Simulation summary

compound; system; method; remark; total net Bader charge summed over the adsorbate atoms [e]; ΔΦ_ads [eV]; highest harmonic vibrational frequency of the adsorbate [cm^-1]
CH₂OH on Cl-precovered Rh(211) (5.6 Cl/nm²); 1.07 nm² surface supercell; rev-vdW-DF2; -; -0.01; -0.06; 3218
MoO₂Cl₂ adsorbed on Si-terminated Mo₃Si(110) precovered with 16.3 O per nm²; 1.35 nm² surface supercell; rev-vdW-DF2; "the surface itself rearranges; the layer rearranges into a higher form than its reference, and a lower one may exist; an adsorbed state may be short-lived; it may split as it lands; the layer has a lower arrangement that the search missed; the search may have missed a lower arrangement of the layer; may include a further rebuilding of the surface"; -1.26; -0.48; 796
CHOH adsorbed on (10-15)-oriented ruthenium after prior adsorption of 1.8 C₅H₅ groups per nm²; 1.69 nm² surface supercell; rev-vdW-DF2; -; -0.33; 0.10; 3281
Mo(CH2CHCH2)Cp(CO)2 adsorbed on Mo(321) precovered with 1.8 (Cp) per nm²; 1.67 nm² surface supercell; rev-vdW-DF2; "an adsorbate's ring lies on the surface, and has nearly left its metal; it may split as it lands"; -3.22; -0.09; 3154
HCOO adsorbed on Ir(211) precovered with 1.6 (EtCp) per nm²; 1.82 nm² cell; rev-vdW-DF2; -; -0.57; -0.12; 2958